DFT results

Formula; Symmetry; Case; Method; Remark; Result
amorphous gallium zinc oxide with an atomic Ga:Zn ratio of 1:1; -; "O atom (bonded to 2 Ga and 1 Zn; 2.96 Å from the defect) at an O vacancy holding one H (charge -1; as H on metal; the missing O was bonded to 1 Ga and 2 Zn; nearest metals Ga at 1.7 Å, Zn at 2.0 Å, Zn at 2.3 Å, Zn at 2.8 Å and Ga at 3.6 Å)"; LAK on r2SCAN geometries; "such values missed their lab check; a learned potential made the glass; it may ionize in a larger cell; metals trap two of the electrons"; NQCC C_Q for ¹⁷O 4.47 MHz
rutile TiO2 with 1 In for Ti and 1 P for Ti in 16 formula units; -; lowest arrangement found, stress-free, space group Cm, the ideal rutile cell's axes a ≤ b, single domain at 0 K and fixed strain; LDA; "the same calculation in r2SCAN+rVV10 missed its lab check; the cell is polar, so this may be a frozen ferroelectric's response; undoped rutile TiO2 comes out much too soft"; "large-signal permittivity along c over ±1 MV/cm 135; induced dipole moment per unit volume at 1 MV/cm along +c or −c, whichever is dielectrically stiffer 11.29 μC/cm²; electrostatic energy density stored under a c-axis field of 1 MV/cm in the stiffer sense 5.48 J/cm³; induced dipole moment per unit volume at 1 MV/cm along +c or −c, whichever is dielectrically softer 12.48 μC/cm²; stored energy density at 1 MV/cm along c (softer field polarity) 6.25 J/cm³"
ZrC (zirconium monocarbide); Fm-3m, cubic; solute Pd atoms, Δμi ≤ 0 and vacancy E_f ≥ 0 as the only bounds on the rich limits, no limits from other compounds; r²SCAN; this method missed its lab check; "equilibrium activation energy Q for diffusion via C vacancies in the Zr-rich limit, measured from its lowest-energy site 3.09 eV; activation energy for C-vacancy-mediated diffusion at equilibrium under C-rich conditions, referenced to the most stable site 4.25 eV"
NH3* → NH2* + H* on Mo(321) precovered with 10.8 F/nm²; -; periodic surface cell of 1.11 square nanometres; harmonic transition-state theory on optB88-vdW//rev-vdW-DF2; "the same calculation in rev-vdW-DF2 missed its lab check on clean surfaces' barriers; any barrier to entering the layer is left out"; log10(sr) at 300 °C, with sr the reactive sticking coefficient without blocking by the layer -5.5
Sr-doped t-HfO2 (P42/nmc) with 3.12% cation substitution, 1.56% charge-compensating and 1.56% uncompensated O vacancies per O site; -; unstressed, disorder represented by a single Hf31SrO62 quasirandom cell; r2SCAN+rVV10; "not checked against measurements; the tetragonal cell is distorted, and is tetragonal only on average"; "shortest edge length of the pseudo-cubic unit cell 5.079 Å; bpc (apc ≤ bpc ≤ cpc) 5.080 Å; longest pseudocubic lattice parameter 5.145 Å"
IrSi (iridium monosilicide); Pnma, orthorhombic; vacancy-assisted aluminum migration, replacing silicon, paired with a silicon vacancy, b the shortest and c the longest axis; PBEsol on r2SCAN geometries; "not checked against measurements; activation energies built on it missed their lab check"; "activation energy for migration in the [010] direction 1.14 eV; upper bound on the migration barrier for three-dimensional diffusion 1.66 eV; highest saddle-point energy for solute jumps, relative to the most stable solute–vacancy pair 0.66 eV"
MgZnO2 in space group Pmc2₁ with 3.12% Hf substitution on the Mg sublattice, 6.6×10²⁰ cm⁻³; -; ordered alloy, periodically repeated neutral dopants, lattice constants fixed at the undoped r2SCAN values; r²SCAN; not checked against measurements; change in Fermi level penetration into the conduction band caused by the spin–orbit interaction (undoped host, rigid-band model, matched electron concentration) 0.000 eV
a free-standing (100) film of 6 cation layers cut from antipolar orthorhombic (Pbca) Hf0.5Zr0.5O2; -; indexed on a 10.0 × 5.2 × 5.1 Å cell, Hf and Zr in alternate planes, with 1 HCl taken up on each face per 27 Å² cell; one-shot HSE06 on r2SCAN+rVV10 orbitals and geometries; not checked against measurements; "γ_surf (mean of both faces, relative to the crystal and free HCl at 0 K) 0.72 J/m²; formation energy relative to monoclinic P21/c bulk and gas-phase HCl at 0 K 254.4 meV per cation; energy of the uncleaved crystal above the bulk monoclinic phase (space group P21/c) 54.8 meV per cation"
monoclinic zirconium oxide; P2_1/c, monoclinic; N_O defect, O site surrounded by 3 Zr atoms averaging 2.09 Å away, m_tot(q = +2) = 1 μB, m_tot(q = +1) = 0 μB, q = +2 not in its ground-state configuration; HISS; "one charge is never the lowest (negative U); this method missed its lab check"; "ε(+2/+1) − Ev 2.25 eV; Ec − ε(+2/+1) 3.89 eV"
α-aluminium oxide; -; (Si_Al + N_O) complex, charge -1, spin 1/2, about C1 symmetry, nucleus: O with 1 Si at 1.76 Å and 3 Al at 1.88 to 2.07 Å, 1.76 Å from the atom with the most spin, mean of 2 alike; DD-PBE0 on HSE06 geometries; this charge is never the stable one; "a_iso(¹⁷O) -100 MHz; anisotropic ¹⁷O hyperfine coupling constant b (A∥ = a + 2b) -8.01 MHz; atomic spin population (Voronoi partitioning) 0.057 electrons"
amorphous indium gallium oxide with an atomic In:Ga ratio of 1:5; -; "O atom (bonded to 1 In and 2 Ga; 3.60 Å from the defect) at interstitial H (charge -1; as a hydroxyl; nearest metals Ga at 2.4 Å, Ga at 2.5 Å, In at 2.6 Å, Ga at 3.0 Å and Ga at 3.1 Å)"; r²SCAN; "not checked against measurements; a learned potential made the glass; metals trap two of the electrons, and in HSE06 such forms are almost never as stable as charge +1; without the cell's charged background, about 0.2 eV higher per unit of positive charge; with the core hole its sign may differ"; "initial-state contribution to the O 1s binding energy shift from the average over O atoms in the defect-free film -0.07 eV; initial-state chemical shift of the O 1s XPS binding energy from the same atom's defect-free value -0.25 eV"
pristine Cu2O(111); -; C atom (bonded to 2 H, O and C) of intact adsorbed EtOH, surface coverage 0.81 nm⁻²; r2SCAN ΔSCF on r2SCAN+rVV10 geometries; "not checked against measurements; another termination may be more stable; the surface is metastable, as it has a lower form; includes a rearrangement of the slab; less sure, as electrons probably drifted into a level that the hole pulls down"; "shift in C 1s binding energy relative to C bonded to 2 H, O and C in gas-phase ethanol -0.21 eV; final-state (screening) part of the C 1s shift (relative to C bonded to 2 H, O and C in gaseous EtOH) -1.79 eV"